DFT results

Q: What does r2SCAN ΔSCF give for a Zr atom (bonded to 5 O at 2.17 to 2.34 Å; bonded to the added O; 2.5 Å into the orthorhombic Hf0.5Zr0.5O2 from the electrode's outer plane that the polarization points towards) at interstitial O (1.4 Å outside the electrode's outer plane that the polarization points towards) in a stack of orthorhombic Hf0.5Zr0.5O2 between TiN(111) electrodes (remark: atoms' shifts narrowly missed their lab check; one small model of the interface; the stack's own moments are left out; a final state screened by an electron from the metal, up to 1 eV under the poorly screened one; the oxide's binding energies are probably too high)?
A: The difference of the Zr 3d binding energy from that of gaseous ZrF4 (the solid's counted from the Fermi level, and the gas's from the vacuum level) is -11.06 eV.